Pca2_1 HfO2 (101) slab in vacuum (8 cation layers), c-axis polarization, per 36 Å² cell: 1 extra F⁻ on the positive side, 1 F in place of O on the negative side by PBEsol on r2SCAN+rVV10 geometries (remark: not checked against measurements) → surface energy (mean of both faces, relative to the crystal and free HF and H2O at 0 K) 1.07 J/m², energy relative to the bulk monoclinic (P21/c) phase and free HF and H2O at 0 K 363.4 meV per cation, energy of the crystal that it was cut from relative to the bulk monoclinic (P21/c) phase 60.0 meV per cation, energy change from the bare film (per pair of charges put on the faces, taking up HF and giving off H2O, negative if favorable) -4.094 eV, vacuum level at the polarization's positive face minus that at its negative face -0.58 eV
clean Ge(100)-p(2×2) with buckled dimers, surface Ge atom (bonded to 3 Ge, and to N of the adsorbate; 0.6 Å below the adsorbate-free surface's top heavy atom) beside intact adsorbed pyridine, adsorbate coverage of 0.78 per nm² by r2SCAN+rVV10 → shortest bond length Ge-Ge 2.47 Å, longest bond length Ge-Ge 2.57 Å, bond length Ge-N (to the adsorbate) 2.04 Å